DFT results

| crystal | symmetry | case | functional | remark | minimum relative change in atomic Voronoi volume at the In core, relative to bulk [%] | maximum change in atomic Voronoi volume relative to bulk at the In core [%] |
|---|---|---|---|---|---|---|
| InAs (indium arsenide) | F$\bar{4}$3m | Lomer dislocation, Burgers vector 1/2⟨110⟩, line along ⟨110⟩, glide plane (001), core structure: 5/7 ring, dipole array with cores 21 Å apart | r2SCAN meta-GGA | not checked against measurements; the crystal between the cell's cores is strongly sheared | -9.3 | 21.4 |